First-principles data

compound & symmetry & case & method & remark & result \\
\hline
diamond cubic elemental silicon & Fd$\bar{3}$m, No. 227 & pair made of a sulfur substitutional and the fluorine interstitial, charge 0, spin 1/2, about Cs symmetry, nucleus: Si with 4 Si at 2.36 to 2.37 Å, 8.06 Å from the atom with the most spin & PBEsol on HSE06 geometries & probably depends on the cell's size; sensitive to the k-mesh & net unpaired spin inside the atomic Voronoi polyhedron 0.006 electrons \\
4H-carborundum & P6$_3$mc, No. 186 & pair made of a carbon antisite on the silicon site and a magnesium atom occupying a silicon lattice site, 4H polytype, charge +1, spin 3/2, on the hexagonal site of Si and the quasi-cubic site of Si, about Cs symmetry, nucleus: Si with 4 C at 1.85 to 1.88 Å, 1.85 Å from the atom with the most spin, mean of 2 alike & r²SCAN on HSE06 geometries & - & net unpaired spin inside the atomic Voronoi polyhedron 0.014 electrons \\
monoclinic HfO2 & P21/c & Ca on Hf's site next to W on Hf's site, charge +1, spin 1/2, about C1 symmetry, nucleus: Hf with 7 O at 2.04 to 2.20 Å, 2.09 Å from the atom with the most spin & r²SCAN on HSE06 geometries & this charge is never the stable one & net unpaired spin inside the atomic Voronoi polyhedron -0.018 electrons \\
zinc-blende SiGe & F-43m & interstitial Mn, an ordered alloy, charge +2, spin 5/2, about Td symmetry, nucleus: Si with 4 Ge at 2.40 Å, 6.07 Å from the atom with the most spin, mean of 12 alike & PBEsol on HSE06 geometries & - & net unpaired spin inside the atomic Voronoi polyhedron 0.011 electrons \\
cubic diamond (carbon) & - & palladium substitutional, charge 0, spin 1, about C3v symmetry, nucleus: C with 4 C at 1.52 to 1.55 Å, 3.93 Å from the atom with the most spin, mean of 6 alike & r²SCAN on HSE06 geometries & - & net unpaired spin inside the atomic Voronoi polyhedron 0.032 electrons \\
ordered Hf$_{0.5}$Zr$_{0.5}$O$_2$ & Pc, No. 7 & pair made of a lanthanum atom occupying a zirconium lattice site and a titanium atom occupying a hafnium lattice site, polar orthorhombic phase, Hf and Zr in alternate (001) planes, charge 0, spin 1/2, about C1 symmetry, nucleus: La with 8 O at 2.31 to 2.82 Å, part of the defect, 4.44 Å from the atom with the most spin & hybrid DFT (HSE06) & a lower, rearranged state exists & net unpaired spin inside the atomic Voronoi polyhedron 0.017 electrons; s contribution to the site's PAW-sphere spin magnetisation 0.002 electrons; PAW-sphere p spin population of the atom 0.010 electrons; atomic d spin population ρ$_d$ (PAW sphere) 0.004 electrons; atomic f spin population ρ$_f$ (PAW sphere) 0.002 electrons \\